Computed values

ordered Ga0.75Al0.25P (P-43m, #215), Au replacing Ga (Au_{Ga}), an ordered alloy by DD-RSH-CAM => distance between Au and its nearest neighbor P in the 0 charge state 2.38 Å, off-center distance of the Au dopant, charge state 0 0.16 Å, distance between Au and its nearest neighbor P in the -2 charge state 2.41 Å, off-center distance of the Au dopant, charge state -2 0.01 Å